Simulation summary

Measurements on HgTe (F-43m) find an ionisation energy of 5.5 eV (photoelectric threshold). MS2 predicts that the HgTe (110) surface (F-43m, No. 216) (9.2 Å film) has an ionization potential (IP) of 5.01 eV.
HSE06@PBE predicts that the GeSiO₄ (001) surface (P2₁, No. 4) (14.1 Å film) has an ionization potential (IP) of 9.52 eV.